Computed values

Compound, Space group, System, Method, Result
LiAsO2, No. 156, cell parameters taken from LiSbO2, PBE+D3(BJ), mean distance to the nearest neighbour 1.975 Å; mean distance from the As site to its 4 nearest neighbours 2.104 Å
Hg2SSe, P3m1, "+2.4% biaxial strain in the (0001) plane, other dimensions held", PBE, mean distance to the nearest neighbour 2.666 Å; shortest distance from Hg to its first shell of neighbours 2.619 Å; longest distance from Hg to its first shell of neighbours 2.746 Å